Computed values

Calculations on Ti5Cu2Ni [I4/mmm, tetragonal] with DFT (PBEsol) (remark: doubtful: the cell and its end members may not have kept one structure) yield an energy relative to the composition-weighted average of Ti5Ni3 and Ti5Cu3 in their Im-3m forms of 5.867 meV per atom.